First-principles data

Crystal, Space group, Theory, Remark, Mixing enthalpy with respect to F-43m GdNi4In and F-43m GdPd4In [meV/atom]
GdNiPd3In, R3m, GGA-PBEsol, doubtful: the cell and its end members may not have kept one structure, -2.201